Calculated properties

DFT-r2SCAN predicts that Ca2MnGa3 [Cmcm] has a total magnetic moment per atom of 0.00 μ_B/atom. DFT-HSE06 predicts that Cs<sub>3</sub>PbHg<sub>2</sub>F<sub>9</sub> [No. 164] has a computed smallest direct band-gap energy E<sub>g</sub>,dir of 3.94 eV, a computed electronic band gap E<sub>g</sub> with SOC included of 2.61 eV and a computed SOC-corrected minimum direct gap of 3.87 eV. r²SCAN+rVV10 predicts that monoclinic Hg2In2ThI6 [#12] has an average volume per atom of 43.1 A^3/atom. r²SCAN+rVV10 gives monoclinic Tl3RhPa2Se6 [#12] an electron occupation of the 6s subshell per thallium atom of 1.7, a Tl 6s-band center vs. E<sub>F</sub> (occupied states) of -5.79 eV, an electron occupation of the 6p subshell per thallium atom of 1.1, an electron occupation of the 4d subshell per rhodium atom of 8.2, a Rh 4d-band center vs. E<sub>F</sub> (occupied states) of -2.62 eV and an electron occupation of the 6d subshell per protactinium atom of 2.7.